* C$_{14}$H$_{12}$BClN$_{2}$O$_{2}$ (C2/m, No. 12): r²SCAN+rVV10 conduction-band effective mass 27.00 m0
* SnSc$_{3}$B (Pm$\bar{3}$m, No. 221): r2SCAN density of states at the Fermi level with spin-orbit coupling 0.24 per eV per atom
* Cu2AgZn2 (C2/m): r2SCAN Cu 3d PDOS at E$_{F}$ (states/eV/Cu atom) 0.068, Ag 4d PDOS at E$_{F}$ (states/eV/Ag atom) 0.036, Zn 3d PDOS at E$_{F}$ (states/eV/Zn atom) 0.006
* GaPt$_{12}$Fe$_{3}$ (P4/mmm, No. 123): r2SCAN enthalpy of formation -0.34 eV per atom
* C22H18N4O6 (P-1): r²SCAN+rVV10 shifted to the HSE06 gap photon energy hν at the 1 per micron onset of direct absorption 3.21 eV, calculated energy difference ΔE (absorption onset minus band gap) 0.33 eV, photon energy hν at the 10 per micron onset of direct absorption 3.39 eV, optical absorption coefficient for vertical transitions at a wavelength of 589 nm 0.00 per μm, ideal solar conversion efficiency of a 0.5 micron thick PV cell without phonon-assisted absorption 2.5 %
* CaGeIrO$_{6}$ (P$\bar{3}$1c, No. 163): r2SCAN nearest-neighbour Ge–O distance 1.90 Å, nearest-neighbour Ir–O distance 1.93 Å, nearest-neighbour Ca–O distance 2.37 Å
* SnInZn$_{2}$Sr (I4mm, No. 107): r2SCAN mean Bader effective charge Q$_{B}$ of Sr 1.39 e, mean Bader effective charge Q$_{B}$ of Zn -0.09 e, mean Bader effective charge Q$_{B}$ of In -0.43 e, mean Bader effective charge Q$_{B}$ of Sn -0.77 e
* GaPd$_{6}$Sr$_{2}$Si (C2/m, No. 12): r2SCAN real part ε$_{1}$ of the complex permittivity for 633 nm light 1.1, imaginary part of the relative permittivity at 633 nm 17
* DyTm2N3 (P-3m1): r2SCAN in-plane (ab) hole effective mass 0.47 m0, m$_{h}$* (∥ c) 0.49 m0
* Sc$_{2}$BaSe$_{4}$ (Pnma, No. 62): r²SCAN+SOC valence-band spin splitting 0.00 meV, α (VB spin splitting) 0.00 eV Å, CB spin splitting 0.00 meV, conduction band spin splitting parameter α$_{c}$ 0.00 eV Å
* Ba$_{3}$SiS$_{5}$ (Pnma, No. 62): r²SCAN+rVV10 shifted to the HSE06 gap refractive index n along [100] at λ = 589 nm 2.29, refractive index for 589 nm light polarised parallel to the b-axis 2.30, refractive index n in the crystallographic c direction at λ = 589 nm 2.27
* Co2RuAl3 (P4/mmm): r2SCAN ratio of absorption cross-section to particle volume for a small sphere suspended in water at wavelengths of 400 to 700 nm 21 μm²/μm³, ratio of absorption cross-section to particle volume for a small sphere suspended in water at wavelengths of 700 to 1350 nm 7.1 μm²/μm³
* ZnRh$_{2}$B (R3m, No. 160): r2SCAN plasma frequency 6.00 eV, rms electron group velocity at E$_{F}$ 6.08 ×10⁵ m/s, ρλ 8.71 ×10⁻¹⁶ Ω m², ω$_{p}$,min 5.96 eV, maximum plasma frequency 6.02 eV, resistivity–mean free path product along the best axis 7.84 ×10⁻¹⁶ Ω m²
* Sc3CoAl3Ge2 (P-62m): r2SCAN electric field gradient V$_{zz}$ at Ge -6.35 ×10²¹ V/m², η of the EFG at Ge 0.00, magnitude of e²qQ/h at the Ge site 30.1 MHz, highest Ge NQR frequency 5.02 MHz
* ZnPd$_{2}$Ti (Pmmn, No. 59): r2SCAN number of electrons in occupied 3d states per Ti atom 2.9, centroid of the occupied Ti 3d PDOS (E$_{F}$ = 0) -2.22 eV, number of electrons in occupied 4d states per Pd atom 9.3, centroid of the occupied Pd 4d PDOS (E$_{F}$ = 0) -3.74 eV, number of electrons in occupied 3d states per Zn atom 10, centroid of the occupied Zn 3d PDOS (E$_{F}$ = 0) -7.51 eV
* Pt$_{4}$HfYSi$_{2}$ (Amm2, No. 38): r2SCAN ratio of absorption cross-section to particle volume for a small sphere suspended in water at wavelengths of 400 to 700 nm 10 μm²/μm³, ratio of absorption cross-section to particle volume for a small sphere suspended in water at wavelengths of 700 to 1350 nm 4.6 μm²/μm³
* CaZr4O9 (C2/m): r2SCAN energy separation ΔE to the next valence band 0.06 eV
* NiNaP$_{3}$O$_{9}$ (R3, No. 146): r²SCAN+U Curie transition temperature 1.4 K, T$_{MFA}$ 2.1 K, Weiss temperature θ$_{W}$ 2.1 K, magnon bandwidth W 1.3 meV, spin-wave stiffness 2.3 meV Å², exchange constant A 0.01 pJ/m
* CoMgSi$_{3}$ (Cmmm, No. 65): r2SCAN enthalpy of formation -0.16 eV per atom
* In$_{5}$Au$_{3}$Sc$_{2}$ (Cmc2$_{1}$, No. 36): r2SCAN number of electrons in occupied 3d states per Sc atom 1.8, centroid of the occupied Sc 3d PDOS (E$_{F}$ = 0) -1.78 eV, number of electrons in occupied 5d states per Au atom 9.5, centroid of the occupied Au 5d PDOS (E$_{F}$ = 0) -5.39 eV, number of electrons in occupied 5s states per In atom 1.2, centroid of the occupied In 5s PDOS (E$_{F}$ = 0) -5.95 eV
* RhFe$_{3}$Sc$_{2}$ (P6$_{3}$/mmc, No. 194): r2SCAN wavelength of the reflectance dip 550 nm, reflectivity at the dip 50 %
* AlCaAsO (P6$_{3}$mc, No. 186): r2SCAN enthalpy of formation -2.07 eV per atom
* Ca2PdAuN (P4/mmm): r2SCAN plasma frequency 3.09 eV, rms electron group velocity at E$_{F}$ 4.58 ×10⁵ m/s, ρλ 26.3 ×10⁻¹⁶ Ω m², ω$_{p}$,min 2.16 eV, maximum plasma frequency 4.40 eV, resistivity–mean free path product along the best axis 13.7 ×10⁻¹⁶ Ω m²
* AuLaSrSeS$_{2}$ (Cmcm, No. 63): r²SCAN+rVV10 electron density-of-states effective mass 0.36 m0, effective density of states in the conduction band at 300 K 5.4e+18 cm⁻³, energy distance from the lowest conduction band to the next 0.15 eV, effective mass (holes) 1.2 m0, hole DOS effective mass 2.1 m0, hole effective density of states (Nv) at 300 K 7.8e+19 cm⁻³